Simulation summary

Task: estimate the ωB97X-D3(BJ) result for the gas-phase reaction NH3 + Si(CH3)(OSiH3)3 → CH4 + Si(NH2)(OSiH3)3 (second reactant: a molecular model of a methyl; surface modeled: a low-k organosilicate).
Answer: change in entropy from reactants to products at 298 K and 1 bar 8.3 J/(mol K) and ΔZPE_rxn -1.6 kJ mol⁻¹

Task: estimate the ωB97M-V//ωB97X-D3(BJ) result for gaseous CF2I (name: difluoroiodomethyl radical).
Answer: ionization energy (adiabatic) 8.02 eV

Q: What does ωB97M-V//ωB97X-D3(BJ) give for the gas-phase ion-pair dissociation e⁻ + CHF2O → HCOF⁺ + F⁻ + e⁻ (parent molecule: difluoromethoxy radical) (remark: not checked against measurements)?
A: The thermodynamic threshold energy at 0 K is 10.01 eV.

Q: What does HSE06 (relaxed in HSE06) give for substitutional N on the O site in amorphous Ga-Zn-O (Ga:Zn = 2:1) (on a threefold-coordinated O site with Ga neighbors at 1.85, 1.90 and 1.90 Å in the pristine host) (remark: a learned potential made the glass; not checked against measurements, and a related check on crystals missed; one site in one model)?
A: The effective electron–electron correlation energy U is -0.50 eV.

Task: estimate the ωB97X-D3(BJ) result for gaseous Ta(NtBu)H2 (name: (tert-butylimido)dihydridotantalum).
Answer: Ta Hirshfeld charge 0.54 e, net Hirshfeld charge on the t-butylimido ligand -0.21 e, net Hirshfeld charge on each monatomic H ligand of the central Ta -0.16 e, Hirshfeld N_α − N_β for the Ta atom 1.00, NtBu spin population (Hirshfeld) -0.02 and integrated spin density per monoatomic H ligand of the central Ta (Hirshfeld partitioning) 0.01

Q: What does HSE06 give for B on Si's site next to interstitial Co in diamond cubic Si (Fd-3m) (charge 0, spin 1, about C3v symmetry, nucleus: Co with 1 B at 2.17 Å and 9 Si at 2.44 to 2.79 Å, part of the defect and with the most spin) (remark: transition-metal guests' couplings missed their lab check; the orbital term is left out, and may be large)?
A: The ⁵⁹Co principal hyperfine coupling constant (smallest in magnitude) is -117 MHz, the ⁵⁹Co principal A value (middle by magnitude) is -134 MHz, the principal value of A(⁵⁹Co) with the largest absolute value is -134 MHz and the ⁵⁹Co isotropic HFC constant (core-electron contribution) is -227 MHz.

Q: What does DD-RSH-CAM give for N_Ge in tetragonal GeSi3 (P-4m2) (chemically ordered alloy)?
A: The shortest N–Si separation, defect charge +1 is 2.01 Å, the off-center displacement of N (charge state +1) is 0.02 Å, the shortest N–Si separation, defect charge 0 is 1.84 Å, the off-center displacement of N (charge state 0) is 0.61 Å, the shortest N–Si separation, defect charge -1 is 1.82 Å and the off-center displacement of N (charge state -1) is 0.80 Å.

Task: estimate the PBE0-D3(BJ) result for gaseous WF3.
Answer: electric dipole moment 0.00 D, E(HOMO) -6.55 eV, computed E_LUMO − E_HOMO 3.79 eV, ZPE correction to the electronic energy 15.3 kJ mol⁻¹, molar entropy under standard conditions of pressure, 298 K 318 J/(mol K) and harmonic frequency of the mode with the highest IR intensity 692 cm-1

Task: estimate the r2SCAN result for Sr_C in beta-SiC.
Answer: Bader charge on Sr for defect charge state q = +4 1.45 e, Bader charge on Sr for defect charge state q = +3 1.44 e, Bader charge on Sr for defect charge state q = +2 1.20 e and Bader charge on Sr for defect charge state q = +1 1.14 e

Task: estimate the r2SCAN on r2SCAN+rVV10 geometries result for an unsupported 6-cation-layer ZrO2 (-111) slab cleaved from the monoclinic P21/c phase (bare, doped with 2 N for O and 1 O vacancy per 44 Å² cell, dopants in the outermost cation layer) (remark: the same calculation in r2SCAN+rVV10 missed its lab check).
Answer: energy of segregation from the center of the slab (negative if exothermic) -0.512 eV per N

Task: estimate the r2SCAN result for an O atom (bonded to 1 Ga and 2 Zn; 1.81 Å from the defect) at an O vacancy holding two H (charge +2; as one H on metal and a hydroxyl; the missing O was bonded to 1 In, 1 Ga and 2 Zn; nearest metals Ga at 1.9 Å, Zn at 2.0 Å, Zn at 2.2 Å, In at 3.1 Å and Ga at 3.5 Å) in amorphous In-Ga-Zn-O (In:Ga:Zn = 1:3:6) (remark: not checked against measurements; a learned potential made the glass; without the cell's charged background, about 0.2 eV higher per unit of positive charge; with the core hole its sign may differ).
Answer: initial-state O 1s core-level shift (CLS) from the mean O binding energy in the defect-free film -0.37 eV and initial-state O 1s core-level shift (CLS) from the same atom's binding energy in the pristine structure 0.35 eV

Task: estimate the ωB97M-V//PBE0-D3(BJ) in PySCF result for the gas-phase reaction Ga(NH2)2(NMe2) → Ga(NH2)(NMe2) + NH2 (remark: not checked against measurements).
Answer: bond dissociation enthalpy (BDE) at 298 K 378.4 kJ mol⁻¹

Task: estimate the r2SCAN-D4//ωB97X-D3(BJ) result for the dissociative (e,2e) ionization of gas-phase Ti(CF3)Cl3 to CF3⁺ and neutral TiCl3 (remark: not checked against measurements).
Answer: thermodynamic threshold energy at 0 K 11.23 eV

Q: What does PBEsol at r2SCAN's lattice give for the (Cu_i + Al_Si) complex in α-quartz SiO2 (P3221) (C1 geometry, q = 0)?
A: The average distance between the defect Al atom and 2 neighboring O atoms is 1.711 Å.

Task: estimate the LAK ΔSCF on r2SCAN geometries result for a Zn atom (neighbours O at 1.90, 1.90, 2.04 and 2.22 Å; nearest metal Zn at 2.88 Å; 2.04 Å from the defect) at an O vacancy (charge +2; the missing O was bonded to 1 In and 3 Zn; nearest metals Zn at 2.0 Å, In at 2.3 Å, Zn at 2.4 Å, Zn at 2.5 Å and In at 3.6 Å) in amorphous In-Ga-Zn-O (In:Ga:Zn = 5:1:6) (remark: not checked against measurements; a learned potential made the glass; without the cell's charged background, about 0.2 eV higher per unit of positive charge).
Answer: ΔE_B(Zn 2p) with respect to the pristine-film Zn average 0.69 eV

Task: estimate the r2SCAN (VASP) result for P on Ru's site at the intrinsic stacking fault on (111) in cubic Ru (Fm-3m) (relative to the bulk site) (remark: not checked against measurements; the reference site may not be converged).
Answer: site energy at 1.1 Å from the fault center (hexagonal stacking) 0.347 eV, E_site at d = 3.2 Å from the fault center (cubic layer) 0.150 eV, E_site at d = 5.4 Å from the fault center (cubic layer) -0.022 eV and E_site at d = 9.8 Å from the fault center (cubic layer) -0.037 eV

Task: estimate the PBE0-D3(BJ)/SMD//B3LYP-D4 result for the aqueous cleavage of the Si-N bond of SiF3-NHSiH3 (a cluster model of silicon nitride) by H3PO4 with H3O⁺ (3 further explicit waters, etchant at 1 mol/L, its parts already together, an alternative to the lowest path found, associative path) (remark: this method missed its lab check; ωB97M-V's Si-N barriers are far below those from measured etch rates).
Answer: ΔG‡(25 °C, largest rise from reactants or any earlier minimum) 55.1 kJ mol⁻¹

Q: What does r2SCAN give for a Ga atom (bonded to 5 O at 1.90 to 2.02 Å) in amorphous In-Ga-Zn oxide (In:Ga:Zn = 2:1:1) (defect-free, quenched sample 4) (remark: such values missed their lab check; a learned potential made the glass)?
A: The ⁷¹Ga quadrupole coupling C_Q (eQV_zz/h) is 11.5 MHz and the η_Q is 0.32.

Q: What does RPBE//rev-vdW-DF2 give for the reaction CH3C(O)CHC(O)CHO* + O* → CH3C(O)CHC(O)CO* + OH* on Cu(111) (remark: the barrier may be too low, as DFT didn't follow the whole path)?
A: The activation energy relative to the separately adsorbed reactants is 0.42 eV.

Task: estimate the transition-state theory on ωB97M(2)//PBE0-D3(BJ) result for the gas-phase reaction Co(acac)3 + HF → CoF(acac)2 + Hacac (acac: acetylacetonato) (remark: not checked against measurements; the saddle lies below the separated products; the functionals disagree widely; far from the other functionals; a ground state's spin is unsure; the products need a change of spin; the barrier from the reactants' complex may be much higher).
Answer: common logarithm of the pseudo-unimolecular rate constant in s⁻¹ at 200 °C with the co-reactant at 100 Pa -9.2, common logarithm of the pseudo-unimolecular rate constant in s⁻¹ at 300 °C with the co-reactant at 100 Pa -6.9 and common logarithm of the pseudo-unimolecular rate constant in s⁻¹ at 400 °C with the co-reactant at 100 Pa -5.3

Task: estimate the scalar-relativistic PBE0 result for an isolated pair of neutral S and Mo atoms (lowest electronic state found, spin-unrestricted) (remark: unlike r2SCAN's).
Answer: net number of unpaired electrons at 1.4 Å 2, net number of unpaired electrons at 1.5 Å 2 and net number of unpaired electrons at 1.6 Å 2

Q: What does r2SCAN on HSE06 geometries give for Ni_In in bixbyite In2O3 (Ia-3) (charge 0, spin 1/2, on the In site with 6 O at a mean 2.18 Å, about Ci symmetry, nucleus: In with 6 O at 2.13 to 2.24 Å, 3.27 Å from the atom with the most spin, mean of 2 alike) (remark: the isotropic part lacks core polarization)?
A: The Fermi contact hyperfine parameter a of ¹¹⁵In is 0.40 MHz and the axial hyperfine parameter b for indium-115 (with A∥ = a + 2b) is 0.39 MHz.

Q: What does rev-vdW-DF2 on r2SCAN+rVV10 geometries give for one Al adatom on 2% biaxially tensile-strained free-standing monolayer 1H-MoS2 with two S vacancies, one on each face, as near as they can be (remark: the same calculation in r2SCAN+rVV10 missed its lab check)?
A: The binding strength at the deepest site, measured from the isolated atom (positive if bound) is 2.63 eV, the ΔE_TS for atom permeation, referenced to the gas-phase atom is -0.75 eV, the lowest-energy-site energy with respect to an adatom on the pristine monolayer is -0.84 eV and the transition-state energy for passing through the sheet, relative to an adatom on the pristine sheet is 1.05 eV.

Task: estimate the LC-ωPBE-D3(BJ)/SMD//B3LYP-D4 result for the aqueous cleavage of the Si-O bond of SiF3-OSO2OH (a cluster model of SiO2 in sulfuric acid) by HF2⁻ (with 3 extra explicit water molecules and 1 M etchant, via an associative route) (remark: this method missed its lab check; the change with temperature is unreliable).
Answer: lg(k/s⁻¹) per bond from Eyring theory at 80 °C and c(etchant) = 1 mol/L 9.6